Calculated properties

Measurements on unstrained GaN (hexagonal, P63mc) find a band gap of 3.36 eV (300 K). Calculations on B1 GaN (biaxially strained by +3% in the (110) plane) with PBEsol (remark: doubtful: the gap is so narrow that the bands may be crossed or inverted) yield a theoretical lowest direct band-gap energy E_dir of 2.076 eV.